{"formula": "a Si vacancy near the interface of HfO2/SiO2 on Si(001)", "case": "4.4 Å into the Si from interface 1, the upper (001) face of Si against SiO2, at a site bonded to 4 Si, Fermi level at the VBM of Si, against Si", "xc": "DFT-HSE06", "remark": "one site in one model; a nearby site is lower; a lower state of another sort isn't counted; a broken-symmetry spin state; not checked against measurements", "defect formation energy in charge state 0 [eV]": 4.10}
{"formula": "a-InGaZnO (In:Ga:Zn = 2:1:1)", "case": "O atom (neighbours Ga at 1.88 Å (which has 4 O), Zn at 1.96 Å (4 O), In at 2.09 Å (4 O)), defect-free, melt-quenched sample 5, broadened by 1 eV, energy scale aligned to the experimental peak of ZnO", "xc": "r2SCAN with a full core hole", "remark": "not checked against measurements; a learned potential made the glass", "X-ray absorption cross-section σ at O K-edge peak 1 of 2 [Mb]": 0.90, "X-ray absorption cross-section σ at the 2nd of 2 O K-edge peaks [Mb]": 0.97}
{"formula": "dissociation of adsorbed Al(CH3CH(CH2)CH3)3 into adsorbed Al(CH3CH(CH2)CH3)2 and CH3CH(CH2)CH3 on Al/Ru-terminated RuAl(110)", "xc": "optB88-vdW//rev-vdW-DF2", "remark": "this method puts whole depositions too far uphill", "surface reaction energy ΔE, each adsorbate in its own cell [eV]": -0.22}
{"formula": "pristine iridium (111) substrate", "case": "C atom (bonded to 3 H and N; C-N 1.47 Å; one of 5 alike) of intact adsorbed Al(NMe2)3, θ = 0.98 nm⁻²", "xc": "r2SCAN on r2SCAN+rVV10 geometries", "initial-state Bader charge of C (no core hole) [e]": 0.35, "Bader charge on C in the core-hole state, including the charge of the hole [e]": -0.79, "Bader electrons gained by the adsorbate upon core-hole creation (overestimates the charge transfer)": 0.51, "spread of initial-state C 1s binding-energy shifts over like sites (maximum minus minimum) [eV]": 0.37}
{"formula": "free-standing wurtzite (P6_3mc) AlN(10-10) slab with 6 cation layers", "case": "3×2 cell, bare, 1 Ga_Al per 92 Å² cell, dopants in the second cation layer", "xc": "PBEsol on r2SCAN+rVV10 geometries", "remark": "the same calculation in r2SCAN+rVV10 missed its lab check", "E_seg of Ga from mid-film, negative = favorable [eV per Ga]": -0.027}
{"formula": "gaseous SiCl2(PH3)", "case": "name: dichloro(phosphine)silicon", "xc": "binary-encounter-Bethe (BEB) theory on G0W0 levels//ωB97X-D3(BJ)", "remark": "not checked against measurements", "total electron ionization cross section at 70 eV [Å²]": 15.9, "total electron ionization cross section at 100 eV [Å²]": 14.8, "total electron ionization cross section at 200 eV [Å²]": 11.0, "total electron ionization cross section at 500 eV [Å²]": 6.13, "total electron ionization cross section at 1000 eV [Å²]": 3.63}
{"formula": "α-cristobalite SiO2(101) with 4.9 F per nm²", "case": "surface F atom (bonded to C of the adsorbate; 0.3 Å above the adsorbate-free surface's top heavy atom) beside reacted CF2 (turned into CF3 (with F from the slab, on Si)), coverage 0.61 per nm²", "xc": "PBEsol ΔSCF on r2SCAN+rVV10 geometries", "remark": "its lab check passed, but had no case like this; other products may be lower", "F 1s core-level binding energy (CLBE, from the surface's pre-adsorption vacuum level, aligned to one measured peak) [eV]": 693.58}
{"formula": "reaction 5 MoH2Cp2(g) + 3 SiCl4(g) + 11 H2(g) → Mo5Si3(s) + 5 CpH(g) + 15/2 C2H4(g) + 5 C2H2(g) + 12 HCl(g)", "xc": "r2SCAN+rVV10//rev-vdW-DF2", "remark": "this method missed its lab check, putting depositions too far uphill", "ΔE_rxn (electronic) [eV]": 18.25, "thermodynamic driving force as ΔG of reaction at 200 °C, each gas at 1 bar [eV]": 9.14, "thermodynamic driving force as ΔG of reaction at 300 °C, each gas at 1 bar [eV]": 7.10, "thermodynamic driving force as ΔG of reaction at 400 °C, each gas at 1 bar [eV]": 5.11}
{"formula": "substitutional P on the Ta site in amorphous Ta4N5", "case": "unweighted average over sites", "xc": "RPBE on r2SCAN geometries", "remark": "not checked against measurements; a learned potential made the glass; only 1 site gave a value; sites were chosen for an easy hop of the host's atom", "solute–vacancy binding energy for an adjacent Ta vacancy (positive = attraction) [eV]": -0.12, "ΔQ relative to Ta self-diffusion (ΔEm − Eb, vacancy mechanism, Eb > 0 for attraction) [eV]": 0.41}
{"formula": "amorphous gallium zinc oxide with an atomic Ga:Zn ratio of 2:1", "case": "O atom (neighbours Ga at 1.81 Å (which has 4 O), Ga at 1.91 Å (5 O), Zn at 1.99 Å (4 O)), pristine, quenched model 4", "xc": "HSE06 ΔSCF on r2SCAN geometries", "remark": "not checked against measurements; a learned potential made the glass", "core-electron binding energy shift ΔCEBE of O 1s from the O mean in the defect-free film [eV]": -0.22}
{"formula": "low-density amorphous InGaZnO4 (5.24 g/cm³)", "case": "O vacancy holding one H (charge 0; as H on metal; the missing O was bonded to 2 In, 1 Ga and 1 Zn; nearest metals Zn at 1.7 Å, Ga at 1.9 Å, In at 2.3 Å, In at 2.6 Å and In at 3.9 Å)", "xc": "DFT-r2SCAN", "remark": "not checked against measurements; a learned potential made the glass; this form is never the stable one in HSE06", "standard deviation of the full EPR spectrum due to In, Ga and H hyperfine splittings [mT]": 81.0, "standard deviation σ of the entire In, Ga and H hyperfine pattern in ESR after removing the nucleus with the largest contribution [mT]": 50.0, "normalized participation ratio of the spin density (~170-atom cell)": 0.045}
{"formula": "β-Si3N4(0001) with 6.0 NH2 and 6.0 NH per nm²", "case": "etch step (*N)2(*NH)SiH + HF(g) + H2O(g) → (*N)2(*NH)SiF + H2(g) + H2O(g) (HF replacing H, with H2O as the proton's relay), 1.50 nm² cell", "xc": "HSE06-D3(BJ)//r2SCAN+rVV10 with a CCSD(T) cluster correction", "remark": "r2SCAN+rVV10 missed its lab check on barriers; a higher saddle may lie on the way", "Ea (from the adsorbed state) [eV]": 2.46}
{"formula": "wurtzite ZnO(10-10) bearing 11.9 F per nm² after fluorination", "case": "B atom (in BCl2; bonded to 2 Cl, and to O of the surface) of reacted BCl3 (split into BCl2 (on O) and Cl (on Zn)), θ = 0.75 nm⁻²", "xc": "r2SCAN ΔSCF on r2SCAN+rVV10 geometries", "remark": "not checked against measurements; the surface is metastable, as it has a lower form; other products may be lower", "B 1s core-level shift with respect to B bound to 3 Cl atoms in gaseous BCl3 [eV]": -0.46, "initial-state B 1s chemical shift referenced to B bonded to 3 Cl atoms in the free BCl3 molecule [eV]": 0.60, "final-state contribution to the B 1s core-level shift relative to B bonded to 3 Cl in gas-phase BCl3 [eV]": -1.06}
{"formula": "Pb adatom on Mo(110)", "xc": "r2SCAN+rVV10", "closest Mo separation at the energetically most favourable adsorption site [Å]": 2.85, "elevation above the unadsorbed surface's outermost atom at the energetically lowest site [Å]": 2.33, "Bader charge in the most favourable adsorption site [e]": -0.05, "unsigned Hirshfeld spin moment of the adatom in its ground-state adsorption site [μ_B]": 0.00}
{"formula": "alpha-Al2O3", "sg": "R-3c, rhombohedral", "case": "complex formed by Ga incorporated on the Al sublattice and Ca incorporated on the Al sublattice, charge 0, spin 1/2, about C1 symmetry, nucleus: Al with 6 O at 1.81 to 2.03 Å, 2.0 Å from the atom with the most spin", "xc": "DD-PBE0 on HSE06 geometries", "²⁷Al quadrupolar coupling constant [MHz]": 4.98, "local spin population from Voronoi analysis [electrons]": -0.008}
{"formula": "Ga-doped Σ11 (113)[1-10] symmetric tilt grain boundary in fcc Al", "case": "Al substitutional site, 1.3 Å off the boundary plane, 1 solute/0.93 nm²", "xc": "DFT-r2SCAN", "remark": "this method missed its lab check", "solute binding energy relative to a substitutional site in bulk Al, negative if bound [eV]": -0.14}